First-principles data

1. Zn2CoO4 [P4_122], at 300 kelvin: r2SCAN+U frequency below which heat is carried (50%) 56 cm-1, frequency below which heat is carried (90%) 96 cm-1
2. CsPrZnTe3 [Cmcm], at 300 K: r2SCAN+rVV10 frequency below which heat is carried (50%) 30 cm-1, frequency below which heat is carried (90%) 88 cm-1
3. Pb2UO2(PO4)2 [P-1], at 300 kelvin: DFT (r2SCAN) frequency below which heat is carried (50%) 33 cm-1, frequency below which heat is carried (90%) 265 cm-1
4. Na2Er2B2TeO10 [P2_1/c], at 600 kelvin: DFT (r2SCAN) frequency below which heat is carried (50%) 57 cm-1, frequency below which heat is carried (90%) 272 cm-1
5. MgNi2AsO6 [P1], at 300 kelvin: r2SCAN+U frequency below which heat is carried (50%) 93 cm-1, frequency below which heat is carried (90%) 178 cm-1
6. GdV(PO4)2 [C2], at 600 kelvin: r2SCAN+U frequency below which heat is carried (50%) 66 cm-1, frequency below which heat is carried (90%) 453 cm-1
7. AlSbO4 [Cmmm], at 600 K: DFT (r2SCAN) frequency below which heat is carried (50%) 130 cm-1, frequency below which heat is carried (90%) 346 cm-1
8. ZnPtTeO6 [P-31c], at 300 kelvin: DFT (r2SCAN) frequency below which heat is carried (50%) 72 cm-1, frequency below which heat is carried (90%) 179 cm-1
9. Sr2CuO2Cl2 [I4/mmm], at 600 kelvin: DFT (r2SCAN) frequency below which heat is carried (50%) 81 cm-1, frequency below which heat is carried (90%) 266 cm-1
10. Sr2YNbO6 [P2_1/c], at 300 kelvin: DFT (r2SCAN) frequency below which heat is carried (50%) 60 cm-1, frequency below which heat is carried (90%) 204 cm-1
11. GdO2 [C2/m], at 600 kelvin: DFT (r2SCAN) frequency below which heat is carried (50%) 69 cm-1, frequency below which heat is carried (90%) 167 cm-1
12. Sr4PtO6 [R-3c], at 300 kelvin: DFT (r2SCAN) frequency below which heat is carried (50%) 62 cm-1, frequency below which heat is carried (90%) 162 cm-1
13. Ag3NbTe2Se2 [Cmm2], at 300 kelvin: r2SCAN+rVV10 frequency below which heat is carried (50%) 19 cm-1, frequency below which heat is carried (90%) 46 cm-1
14. FeB2 [Pnma], at 600 kelvin: DFT (r2SCAN) frequency below which heat is carried (50%) 173 cm-1, frequency below which heat is carried (90%) 327 cm-1
15. Ta2O5 [C2/m], at 300 K: DFT (r2SCAN) frequency below which heat is carried (50%) 93 cm-1, frequency below which heat is carried (90%) 290 cm-1
16. Ba2NbN3 [C2/c], at 300 kelvin: DFT (r2SCAN) frequency below which heat is carried (50%) 41 cm-1, frequency below which heat is carried (90%) 304 cm-1
17. Sr2SnO(PO4)2 [C2/c], at 300 kelvin: DFT (r2SCAN) frequency below which heat is carried (50%) 66 cm-1, frequency below which heat is carried (90%) 291 cm-1
18. ordered MgSiAs1.5P0.5 [C2], at 300 kelvin: DFT (r2SCAN) frequency below which heat is carried (50%) 48 cm-1, frequency below which heat is carried (90%) 118 cm-1
19. EuAl2S4 [Cccm], at 600 K: DFT (r2SCAN) frequency below which heat is carried (50%) 100 cm-1, frequency below which heat is carried (90%) 272 cm-1
20. jervisite (NaScSi2O6), at 300 kelvin: DFT (r2SCAN) frequency below which heat is carried (50%) 82 cm-1, frequency below which heat is carried (90%) 379 cm-1
21. AgHfSi2O7 [C2], at 300 K: DFT (r2SCAN) frequency below which heat is carried (50%) 76 cm-1, frequency below which heat is carried (90%) 258 cm-1
22. MnAlSi [Pnma], at 300 kelvin: DFT (r2SCAN) frequency below which heat is carried (50%) 160 cm-1, frequency below which heat is carried (90%) 310 cm-1
23. Pr4O4Se3 [Amm2], at 600 kelvin: DFT (r2SCAN) frequency below which heat is carried (50%) 55 cm-1, frequency below which heat is carried (90%) 309 cm-1
24. Sr2Pd3O8 [C2/m], at 600 kelvin: DFT (r2SCAN) frequency below which heat is carried (50%) 61 cm-1, frequency below which heat is carried (90%) 196 cm-1
25. SrLaMo2O8 [I-4], at 600 kelvin: r2SCAN+U frequency below which heat is carried (50%) 53 cm-1, frequency below which heat is carried (90%) 182 cm-1
26. MgHgO2 [R-3m], at 300 K: DFT (r2SCAN) frequency below which heat is carried (50%) 87 cm-1, frequency below which heat is carried (90%) 243 cm-1
27. KYTe2 [R-3m], at 300 kelvin: r2SCAN+rVV10 frequency below which heat is carried (50%) 58 cm-1, frequency below which heat is carried (90%) 109 cm-1
28. InGeAsS [P3m1], at 600 kelvin: r2SCAN+rVV10 frequency below which heat is carried (50%) 57 cm-1, frequency below which heat is carried (90%) 107 cm-1
29. GaSiAsSe [P3m1], at 600 K: r2SCAN+rVV10 frequency below which heat is carried (50%) 57 cm-1, frequency below which heat is carried (90%) 124 cm-1
30. KSmPdO3 [C2/m], at 300 kelvin: DFT (r2SCAN) frequency below which heat is carried (50%) 51 cm-1, frequency below which heat is carried (90%) 197 cm-1
31. SrCdAsH [P63mc], at 300 K: DFT (r2SCAN) frequency below which heat is carried (50%) 49 cm-1, frequency below which heat is carried (90%) 107 cm-1
32. clinopyroxene ZnSiO3 [C2/c], at 300 kelvin: DFT (r2SCAN) frequency below which heat is carried (50%) 76 cm-1, frequency below which heat is carried (90%) 418 cm-1